First-principles data

PBE predicts that the (11-20) surface of rhombohedral Bi (space group R-3m) (13.7 Å film) has a work function of 4.05 eV. As measured, Bi (R-3m) has a work function of 4.22 eV (photoelectric).